Task: estimate the r²SCAN + spin-orbit coupling + Boltzmann transport with a constant mean free path result for the thallium sulfide TlS (space group R-3m, No. 166) (r2SCAN structure) (remark: the same calculation in r2SCAN missed its lab check; without dispersion, so weakly bound layers or chains may lie too far apart; its Fermi surface is small, so slight doping could change this greatly; it has a gap, or nearly one, in some functional, so may be no metal; so anisotropic that a polycrystal's value can lie far from the mean).
Answer: ordinary weak-field Hall coefficient at 295 K (negative if electron-like) (field along a) -94.4 ×10⁻¹⁰ m³/C, ordinary weak-field Hall coefficient at 295 K (negative if electron-like) (field along c) -338 ×10⁻¹⁰ m³/C and ordinary weak-field Hall coefficient at 295 K (negative if electron-like) (averaged over directions) -175 ×10⁻¹⁰ m³/C

Q: What does PBEsol + Boltzmann transport with a constant mean free path give for the yttrium cobalt carbide YCoC2 (space group Amm2, No. 38) (r2SCAN structure, axes a < b < c) (remark: the same calculation in r2SCAN missed its lab check; the mean Hall coefficient's sign depends on the scattering that is assumed)?
A: The ordinary weak-field Hall coefficient at 295 K (negative if electron-like) (field along a) is 7.16 ×10⁻¹⁰ m³/C, the ordinary weak-field Hall coefficient at 295 K (negative if electron-like) (field along b) is 1.69 ×10⁻¹⁰ m³/C, the ordinary weak-field Hall coefficient at 295 K (negative if electron-like) (field along c) is -8.63 ×10⁻¹⁰ m³/C and the ordinary weak-field Hall coefficient at 295 K (negative if electron-like) (averaged over directions) is 0.074 ×10⁻¹⁰ m³/C.

Q: What does LAK + Boltzmann transport with a constant mean free path give for the zirconium palladium germanide ZrPdGe (space group Pnma, No. 62) (r2SCAN structure, axes b < a < c) (remark: the same calculation in r2SCAN missed its lab check; its Fermi surface is small, so slight doping could change this greatly)?
A: The ordinary weak-field Hall coefficient at 295 K (negative if electron-like) (field along a) is -275 ×10⁻¹⁰ m³/C, the ordinary weak-field Hall coefficient at 295 K (negative if electron-like) (field along b) is 96.0 ×10⁻¹⁰ m³/C, the ordinary weak-field Hall coefficient at 295 K (negative if electron-like) (field along c) is 91.0 ×10⁻¹⁰ m³/C and the ordinary weak-field Hall coefficient at 295 K (negative if electron-like) (averaged over directions) is -29.2 ×10⁻¹⁰ m³/C.

Task: estimate the r²SCAN + Boltzmann transport with a constant mean free path result for BaGe3 (space group P63/mmc) (r2SCAN structure) (remark: this method missed its lab check; so anisotropic that a polycrystal's value can lie far from the mean).
Answer: ordinary weak-field Hall coefficient at 295 K (negative if electron-like) (field along a) -2.26 ×10⁻¹⁰ m³/C, ordinary weak-field Hall coefficient at 295 K (negative if electron-like) (field along c) -26.6 ×10⁻¹⁰ m³/C and ordinary weak-field Hall coefficient at 295 K (negative if electron-like) (averaged over directions) -10.4 ×10⁻¹⁰ m³/C

Task: estimate the r²SCAN + spin-orbit coupling + Boltzmann transport with a constant mean free path result for the lanthanum gold antimonide LaAuSb (space group P6_3/mmc, No. 194) (r2SCAN structure) (remark: the same calculation in r2SCAN missed its lab check; without dispersion, so weakly bound layers or chains may lie too far apart; its Fermi surface is small, so slight doping could change this greatly).
Answer: ordinary weak-field Hall coefficient at 295 K (negative if electron-like) (field along a) 266 ×10⁻¹⁰ m³/C, ordinary weak-field Hall coefficient at 295 K (negative if electron-like) (field along c) 382 ×10⁻¹⁰ m³/C and ordinary weak-field Hall coefficient at 295 K (negative if electron-like) (averaged over directions) 305 ×10⁻¹⁰ m³/C

Task: estimate the r²SCAN + Boltzmann transport with a constant mean free path result for intermetallic LaHg3 (space group P6_3/mmc, No. 194) (r2SCAN structure) (remark: this method missed its lab check; the mean Hall coefficient's sign depends on the scattering that is assumed; the bands' parts of the mean Hall coefficient nearly cancel, so unequal scattering could change even its sign).
Answer: ordinary weak-field Hall coefficient at 295 K (negative if electron-like) (field along a) -0.461 ×10⁻¹⁰ m³/C, ordinary weak-field Hall coefficient at 295 K (negative if electron-like) (field along c) 1.51 ×10⁻¹⁰ m³/C and ordinary weak-field Hall coefficient at 295 K (negative if electron-like) (averaged over directions) 0.195 ×10⁻¹⁰ m³/C

Task: estimate the r²SCAN + Boltzmann transport with a constant relaxation time result for intermetallic LiRhAl2 (space group Fm-3m, No. 225) (r2SCAN structure) (remark: this method missed its lab check on Hall coefficients for a constant mean free path).
Answer: ordinary weak-field Hall coefficient at 295 K (negative if electron-like) 0.715 ×10⁻¹⁰ m³/C

Task: estimate the PBEsol + Boltzmann transport with a constant relaxation time result for the scandium nickel silicide ScNiSi3 (space group Cmmm, No. 65) (r2SCAN structure, axes c < a < b) (remark: the same calculation in r2SCAN missed its lab check on Hall coefficients for a constant mean free path; a component's sign depends on the scattering that is assumed; so anisotropic that a polycrystal's value can lie far from the mean).
Answer: ordinary weak-field Hall coefficient at 295 K (negative if electron-like) (field along a) -0.522 ×10⁻¹⁰ m³/C, ordinary weak-field Hall coefficient at 295 K (negative if electron-like) (field along b) 2.61 ×10⁻¹⁰ m³/C, ordinary weak-field Hall coefficient at 295 K (negative if electron-like) (field along c) -0.052 ×10⁻¹⁰ m³/C and ordinary weak-field Hall coefficient at 295 K (negative if electron-like) (averaged over directions) 0.679 ×10⁻¹⁰ m³/C

Task: estimate the LAK + Boltzmann transport with a constant mean free path result for tetragonal TiH2 (r2SCAN structure) (remark: the same calculation in r2SCAN missed its lab check).
Answer: ordinary weak-field Hall coefficient at 295 K (negative if electron-like) (field along a) -1.09 ×10⁻¹⁰ m³/C, ordinary weak-field Hall coefficient at 295 K (negative if electron-like) (field along c) -6.27 ×10⁻¹⁰ m³/C and ordinary weak-field Hall coefficient at 295 K (negative if electron-like) (averaged over directions) -2.81 ×10⁻¹⁰ m³/C

Q: What does LAK + Boltzmann transport with a constant relaxation time give for LuOs2Si2 (space group I4/mmm) (r2SCAN structure) (remark: the same calculation in r2SCAN missed its lab check on Hall coefficients for a constant mean free path)?
A: The ordinary weak-field Hall coefficient at 295 K (negative if electron-like) (field along a) is 1.61 ×10⁻¹⁰ m³/C, the ordinary weak-field Hall coefficient at 295 K (negative if electron-like) (field along c) is 3.13 ×10⁻¹⁰ m³/C and the ordinary weak-field Hall coefficient at 295 K (negative if electron-like) (averaged over directions) is 2.12 ×10⁻¹⁰ m³/C.

Task: estimate the PBEsol + Boltzmann transport with a constant mean free path result for the calcium nickel phosphide CaNi2P2 (space group I4/mmm, No. 139) (r2SCAN structure) (remark: the same calculation in r2SCAN missed its lab check).
Answer: ordinary weak-field Hall coefficient at 295 K (negative if electron-like) (field along a) -0.379 ×10⁻¹⁰ m³/C, ordinary weak-field Hall coefficient at 295 K (negative if electron-like) (field along c) -0.010 ×10⁻¹⁰ m³/C and ordinary weak-field Hall coefficient at 295 K (negative if electron-like) (averaged over directions) -0.256 ×10⁻¹⁰ m³/C

Task: estimate the HSE06 + Boltzmann transport with a constant relaxation time result for tetragonal TaNi3 (r2SCAN structure) (remark: the same calculation in r2SCAN missed its lab check on Hall coefficients for a constant mean free path).
Answer: ordinary weak-field Hall coefficient at 295 K (negative if electron-like) (field along a) 1.35 ×10⁻¹⁰ m³/C, ordinary weak-field Hall coefficient at 295 K (negative if electron-like) (field along c) 2.19 ×10⁻¹⁰ m³/C and ordinary weak-field Hall coefficient at 295 K (negative if electron-like) (averaged over directions) 1.63 ×10⁻¹⁰ m³/C